Calculated properties

crystal; system; theory; remark; result
surface reaction CCHCHCHC(ads) → CHCHCHC(ads) + C(ads) on the Si/Ti-terminated (131) face of C54-TiSi2 (lattice parameters a < b < c); -; harmonic transition-state theory on optB88-vdW//rev-vdW-DF2; the same calculation in rev-vdW-DF2 missed its lab check on barriers; "base-10 logarithm of the forward reaction rate constant in s⁻¹ at 200 °C -4.2; base-10 logarithm of the forward reaction rate constant in s⁻¹ at 300 °C -1.2; base-10 logarithm of the forward reaction rate constant in s⁻¹ at 400 °C 1.0"
reaction Ni(CH3CH(CH2)CH3)(tmeda)Cl* + H* → Ni(tmeda)Cl* + CH3CH(CH3)CH3* on Al/Ni-terminated NiAl(110); tmeda: tetramethylethylenediamine; harmonic transition-state theory on RPBE//rev-vdW-DF2; further bonds break past the saddle; "log10 of the forward rate constant in s⁻¹ at 200 °C, per site at unit coverages 4.1; log10 of the forward rate constant in s⁻¹ at 300 °C, per site at unit coverages 5.8; log10 of the forward rate constant in s⁻¹ at 400 °C, per site at unit coverages 7.0; base-10 logarithm of the per-site reverse rate constant in s⁻¹ at 300 °C and unit coverages -7.3"